Formula & System & Functional & Electron affinity [eV] \\
\hline
Ge$_{4}$Te$_{3}$Se & atomically thin sheet & vdW-DF-cx & 3.52 \\